DFT results

Task: estimate the r²SCAN+rVV10 result for wurtzite Al<sub>0.67</sub>Sc<sub>0.33</sub>N doped with 16.7% Y on the cation sites ((0001)-oriented film at -2% epitaxial strain, biaxial, one Al<sub>24</sub>Sc<sub>16</sub>Y<sub>8</sub>N<sub>48</sub> special quasirandom structure, uniform switching through the hexagonal layered (h-BN-type) phase).
Answer: volume per cation site (at the transition state) 22.51 Å³, c/a ratio (at the transition state) 1.400 and calculated band gap (at the transition state) 1.4 eV

Task: estimate the r²SCAN+rVV10 result for polar o-ZrO<sub>2</sub> co-doped on the cation sublattice with Sc (6.25%) and Mo (3.12%) (0 GPa, one Zr<sub>29</sub>Sc<sub>2</sub>MoO<sub>64</sub> quasirandom supercell, spatially uniform +P to −P switching, cross-plane oxygen motion through Pbcm).
Answer: volume per cation site (at the transition state) 32.89 Å³ and calculated band gap (at the transition state) 2.2 eV

Q: What does r²SCAN+rVV10 give for In/La co-substituted wurtzite AlN with cation-site fractions of 16.7% In and 16.7% La (fully relaxed, single Al<sub>32</sub>In<sub>8</sub>La<sub>8</sub>N<sub>48</sub> SQS)?
A: The volume per cation site is 25.18 Å³, the c/a ratio is 1.601 and the mean internal parameter u is 0.3820.

Q: What does r²SCAN+rVV10 give for wurtzite ZnO with Ca on 25% of the cation sites ((0001) film at +1% biaxial strain, one quasi-random Zn36Ca12O48 cell, lowest unconstrained path found for polarization reversal in 48 formula units)?
A: The volume per cation site (at the transition state) is 26.06 Å³, the c/a ratio (at the transition state) is 1.525 and the calculated band gap (at the transition state) is 1.9 eV.